Computed values

When Rh<sub>3</sub>LaB<sub>2</sub> (space group P6/mmm, hexagonal) (r2SCAN structure) is calculated with DFT (r2SCAN), the v<sub>F</sub> (Fermi-surface average) is 5.79 ×10⁵ m/s.

We ran HSE06 on r2SCAN geometries on an In atom (bonded to 5 O; 3.74 Å from the defect) at an O vacancy (charge +2; the missing O was bonded to 1 In, 1 Ga and 2 Zn; nearest metals Zn at 2.3 Å, In at 2.7 Å, Zn at 2.7 Å, Ga at 2.9 Å and Ga at 3.3 Å) in amorphous In-Ga-Zn-O (In:Ga:Zn = 3:1:2) (remark: such values missed their lab check, which had only other elements; a learned potential made the glass) and found that its indium-115 quadrupolar coupling C_Q is 252 MHz.

When In<sub>2</sub>O<sub>3</sub> (space group Ia-3) with 6.25% of the In atoms replaced by W (1.9×10²¹ cm⁻³) (periodic array of neutral dopants, site beside 6 O, at the undoped r2SCAN lattice, site symmetry 2, no spin-orbit coupling) is calculated with TASK on r2SCAN geometries (remark: the same calculation in HSE06 missed its lab check; another form is close in energy, and other methods may prefer it), the calculated ΔE<sub>g</sub> (undoped host, same electron density, jellium background) is -0.098 eV, the optical gap widening in a charged cell of the undoped host with as many extra electrons and a uniform positive background is 1.543 eV, the optical effective mass of the undoped host with the same number of electrons added in a jellium background is 0.458 m₀ and the unscreened Drude plasma energy with the dopants replaced by jellium at the same free-electron density is 2.40 eV.

We ran r2SCAN+rVV10 on one Cu atom on free-standing graphene with a divacancy whose 4 rim atoms are alternately substituted by N and O (at the transition state for passing through) and found that its energy required to deform the sheet is 0.47 eV.

We ran ωB97M-V/C-PCM//B3LYP-D4 on the reaction of water with Ge(GeH<sub>3</sub>)(OH)<sub>2</sub>-H (a cluster model for germanium) that breaks the Ge-H bond in aqueous solution (3 further explicit waters, in pure water, associative path) (remark: this method missed its lab check; ωB97M-V's barriers for Ge and SiGe are far above those from measured etch rates) and found that its ΔG‡ at 25 °C (maximum rise in G from the reactants or any prior minimum) is 144.2 kJ/mol and its log10 k (Eyring, per bond, k in s⁻¹, 25 °C, pure water) is -12.5.

When Si-Si bond cleavage in Si(SiH<sub>3</sub>)<sub>2</sub>F-SiH<sub>3</sub> (a cluster model of silicon) by OH⁻ in aqueous solution (3 further explicit waters, etchant at 1 mol/L, associative path) is calculated with DLPNO-CCSD(T)/CBS//B3LYP-D4 plus ωB97M-V/SMD solvation (remark: this method missed its lab check), the ΔG(separated reactants → reactant complex) at 25 °C is 24.9 kJ/mol, the G<sub>rel</sub> of the 1st intermediate (adduct, T = 25 °C, referenced to separated reactants) is -4.5 kJ/mol, the Gibbs free energy of the second intermediate (bond cleaved, new group on the central atom) relative to the separated reactants at 25 °C is 11.4 kJ/mol, the free energy of the third activated complex (H transfer) relative to the sum of the individual reactant free energies at 25 °C is 17.3 kJ/mol and the product-complex free energy at 25 °C, referenced to the free reactants is -102.6 kJ/mol.

When a C atom (bonded to 2 H, O and C) of intact adsorbed EtOH on fluorinated m-HfO<sub>2</sub>(-111) slab with 18.3 F atoms per nm² of surface (coverage 0.76 per nm²) is calculated with HSE06 ΔSCF on r2SCAN+rVV10 geometries (remark: its lab check passed, but had no case like this; the surface is metastable, as it has a lower form; a bond of the surface opens), the C 1s XPS binding energy referred to the vacuum level of the surface before adsorption and calibrated to a single measured peak is 292.97 eV.

When an O atom (bonded to 4 In; 3.08 Å from the defect) at interstitial H (charge +1; as a hydroxyl; nearest metals Zn at 2.3 Å, Zn at 2.6 Å, Zn at 2.7 Å, In at 2.8 Å and In at 2.8 Å) in amorphous In-Ga-Zn-O (In:Ga:Zn = 4:2:3) is calculated with LAK on r2SCAN geometries (remark: such values missed their lab check; a learned potential made the glass), the ¹⁷O quadrupolar coupling constant C_Q is -2.01 MHz.

We ran r2SCAN with HSE06 band edges on antimony incorporated on the zirconium sublattice in zirconia (space group Pca2<sub>1</sub>, orthorhombic) (remark: such peaks were too low in GaN; this method missed its lab check on levels) and found that its PL peak position for radiative hole capture by the -1 charge state is 1.98 eV.

We ran r2SCAN ΔSCF on r2SCAN+rVV10 geometries on an F atom (bonded to C, and to Ti of the surface) of intact adsorbed CHF3 on bare, unpassivated (001) surface of the C54 polymorph of TiSi<sub>2</sub> (coverage 0.64 per nm²) (remark: its lab check passed, but had no case like this; the thin slab distorts; the surface is metastable, as it has a lower form) and found that its Fermi-referenced F 1s XPS binding energy calibrated to a single measured peak is 688.87 eV.

We ran LDA on r2SCAN+rVV10 geometries on an unsupported (101) nanosheet comprising 6 cationic layers of t-HfO<sub>2</sub> (P42/nmc) (indexed on a 3.6 × 3.6 × 5.2 Å cell, bare, doped with 2 Al for Hf and 1 O vacancy per 45 Å² cell, dopants in the middle layers) (remark: not checked against measurements; the doped film is only metastable) and found that its reaction energy for Al doping from corundum with monoclinic HfO<sub>2</sub> as the by-product is 1.155 eV per Al and its magnitude of the change in the vacuum-level step ΔE<sub>vac</sub> due to doping is 0.10 eV.

We ran HSE06-D3(BJ)//r2SCAN+rVV10 on the reaction O-SiH(NMe2)2* + NH2 → O-SiH(NMe2)(NMeCH2)* + NH3 (hydrogen abstraction by a radical; following O-H* + SiH(NMe2)3 → O-SiH(NMe2)2* + HNMe2; the grafted Si is bonded to one O of the surface) on α-cristobalite SiO<sub>2</sub>(101) surface with 4.9 single silanol groups/nm² (1.63 nm² cell) (remark: not checked against measurements; depends by tenths of an eV on whether the radical is hydrogen-bonded; depends on whether the radical takes a hydrogen bond) and found that its E<sub>act</sub> (adsorbed reactants → TS) is 0.24 eV, its E<sub>TS</sub> relative to the separated reactants is 0.01 eV, its reverse activation energy relative to the adsorbed products is 0.87 eV and its largest energy rise from any state to any later state along the reaction coordinate, including product desorption is 0.24 eV.